an estimate of the branch point (r2SCAN) gives olivine-type Cd$_{2}$GeO$_{4}$ a charge neutrality level (CNL) measured from the top of the valence band of 2.54 eV.

an estimate of the branch point (r2SCAN) gives MgIn$_{2}$SnN$_{4}$ (Pmn2$_{1}$, #31) a charge neutrality level (CNL) measured from the top of the valence band of 1.63 eV.